Calculated properties

| formula | space group | system | experiment | theory | remark | result |
|---|---|---|---|---|---|---|
| Ga3AlNP3 | No. 156 | neutral Ga interstitial (Ga(i)), 32-atom supercell, referenced to the pure elements | - | BEEF-vdW | doubtful: it includes the strain energy of another functional's geometry | energy of formation 2.4 eV |
| RuCo4Ni3 | No. 47 | neutral vacancy on the Co sublattice (V(Co)) (next to 4 Co, 6 Ni and 2 Ru), simulation box of 32 atoms | - | PBEsol | - | average outward displacement of the defect's nearest neighbors -0.021 Å; maximum host-atom displacement 0.082 Å |
| CoMoAs2 | No. 194 | (10-10) facet, 8.9 Å thin film | - | r²SCAN | - | surface energy γ 1.7 J/m^2 |
| SrMg5In2 | No. 71 | neutral In antisite on the Mg site (In(Mg)) (9-fold site), simulation box of 24 atoms | - | HSE06 | - | near-Fermi-level density of states (DOS, window half-width ≈ 0.4 eV) 0.314 states/eV per atom |
| NbMoAg2Al4 | No. 25 | - | - | r²SCAN | - | length of lattice vector a 3.861 Å; b-axis length 3.942 Å; c lattice constant 8.482 Å |
| ZrTaSi | No. 129 | (100) facet, 9.5 Å thin film | - | HISS | - | near-Fermi-level density of states (DOS, window half-width ≈ 0.2 eV) 0.635 states/eV per atom |
| ordered In0.5Ga0.5As | No. 26 | (010) facet, 14.4 Å thin film | bulk In0.5Ga0.5As (alloy, F-43m): band gap = 0.75 eV | PBEsol | - | calculated direct band gap 0.508 eV |
| Al6P2As3Sb | Pm | S substituting for P (site 2 of 2), 1 in 8 | - | optB86b-vdW | doubtful: it includes the strain energy of another functional's geometry | substitutional energy 0.2 eV |
| ScInAlN3 | P3m1 | - | - | LDA | - | calculated largest gap near E_F 1.035 eV; calculated electronic gap between occupied and empty levels 1.035 eV |
| ScIrGa2 | No. 63 | - | - | PBEsol | - | formation enthalpy -0.7 eV per atom |
| Ge14SbSe20 | R-3 | - | - | rVV10 | - | near-Fermi-level density of states (DOS, window half-width ≈ 0.4 eV) 0.476 states/eV per atom |
| AuInTe2 | - | 2D sheet | - | r²SCAN | - | valence band maximum below the vacuum level 5.8 eV |